DFT results

| Crystal | Symmetry | Case | Method | D(E) averaged from about 0.2 eV below to about 0.2 eV above E_F [states/eV per atom] |
|---|---|---|---|---|
| TaIrCo2 | Amm2 | - | DFT (r2SCAN) | 0.728 |
| Nb3Se2 | I4/mmm | +1% biaxial strain in the (001) plane | SOGGA | 0.460 |